DFT results

At the DFT (r2SCAN) level, trigonal As1 O6 Sb1 Zn1 (P312) shows a formation energy from the elements of -1.45 eV per atom.
According to r2SCAN+rVV10, monoclinic O2 Sb1 Tl1(010) (C2/c) has a semilocal ionization energy of 4.65 eV and a depth of the conduction band minimum below the vacuum level in semilocal DFT of 3.31 eV.